| Crystal | Symmetry | System | Functional | Remark | p-orbital spin population in the atom's PAW sphere [electrons] |
|---|---|---|---|---|---|
| m-hafnium(IV) oxide | - | Sn_Hf-Cu_i associate, charge +2, spin 1/2, about C1 symmetry, nucleus: O with 1 Cu at 1.90 Å and 3 Hf at 2.13 to 2.20 Å, 1.9 Å from the atom with the most spin | DFT-HSE06 | - | 0.075 |
| wurtzite aluminium nitride | P6_3mc | Si_Al-Zr_Al associate, charge +1, spin 1/2, about C1 symmetry, nucleus: N with 3 Al at 1.86 to 1.88 Å and 1 Zr at 2.20 Å, 2.2 Å from the atom with the most spin | DFT-HSE06 | - | 0.006 |
| low quartz (silicon(IV) oxide) | - | Al_Si-Li_i associate, charge +1, spin 1/2, about C1 symmetry, nucleus: O with 2 Si at 1.59 to 1.64 Å, 2.58 Å from the atom with the most spin | DFT-HSE06 | HSE06, which gave the structure, may spread the hole too far | 0.039 |